Computed values

zincblende gallium(III) arsenide, Liᵢ–Be_Ga center, q = 0, C3v by PBEsol at r2SCAN's lattice (remark: may depend on the cell's size and k-points) => bond length Be-As (the shortest at the defect) 2.239 Å, bond length Li-Be (at the defect) 2.421 Å